Calculated properties

Compound, Space group, System, Theory, Remark, Computed E_g [eV], experiment
cubic tungstia, -, -, GW (G0W0@PBE), -, 1.1, WO3 (P21/c): band gap 2.8 eV (approximate)
ScGaAl2O6, R3, -, HSE06, -, 6.5, -
hafnium(IV) selenide (HfSe2), P21/c, -, HSE06@PBE, -, 1.3, HfSe2 (P-3m1): band gap 1.13 eV (n-type)
SnBi, P63/mmc, -, PBEsol, -, 0.0, -
ordered RbSr0.5Ba0.5Br3, P21/c, -, r2SCANh, -, 5.7, -
SnGe3, P3m1, -, SCAN, -, 0.0, -
Cs2AuCuO2, C2/m, -, r2SCAN, -, 1.3, -
ordered Cd0.25Hg0.25Zn0.5Te, Cm, "+3% [010] uniaxial strain, lateral dimensions fixed", HSE06@PBE, -, 0.9, -
3C-carborundum, F-43m, (001) plane strained biaxially by -1%, PBE0@PBE, -, 2.8, "unstrained SiC (3C, zincblende, F-43m): band gap 2.4 eV (298 K)"
GeBiSbSe4, I-4m2, P = 4 GPa, TPSS, -, 0.0, -
In6Ga2Se5S3, Pm, -2.4% biaxial strain in the (001) plane, HSE06@PBE, -, 1.7, -
GaAuSe2, R3m, -, PBE, -, 0.0, -
moly disulfide (MoS2), -, "two-dimensional structure, same cell size and shape as TaS2", r2SCAN, -, 0.0, -
ordered Mg0.5Hg0.5F2, Cmmm, (100) plane strained biaxially by -1.6%, HSE06@PBE, -, 4.2, -
RbKH2, P4/mmm, -, PBE0, -, 4.6, -
ZrTiS4, P-3m1, +3.6% shear strain between [0001] and [1-100], HSE06, "doubtful: the step to a band edge, which was taken from another method's bands, may not hold here", 0.7, -
TiScLa2O6, P4/mmm, same cell size and shape as La2ScAlO6, r2SCAN, -, 0.0, -
SnRbCsI6, F-43m, -, r2SCAN, -, 0.2, -
ordered InGa0.5Al0.5O3, P-6m2, -, WC, -, 1.8, -
B3P2N, Cmc21, -, SCAN, -, 1.9, -
Li2BiNbO6, R3, +0.5% uniaxial strain along [0001], LDA, -, 1.5, -
Zr3N2, R3m, -, PBEsol, -, 0.0, -
Ga2Al3BSb6, P3m1, -, LDA, -, 0.0, -
GeSi2O6, C2, (001) plane strained biaxially by +1%, HSE06@PBE, -, 6.7, -